Simulation summary

## CaSiP₂O₈ (C2/c)
HSE06 results
theoretical energy band gap: 7.69 eV